DFT results

When scandium gallium nitride (Sc2GaN3) (P-3m1) (biaxial ε∥ = +0.5%, (0001) plane) is calculated with HSE06 hybrid DFT, the computed VBM–CBM gap is 1.9 eV. We ran SevenNet-l3i5 (machine-learned potential) on As6C6Mn2Os (P-31m) (remark: without LO-TO splitting) and found that its highest Γ-point phonon frequency is 1020 1/cm.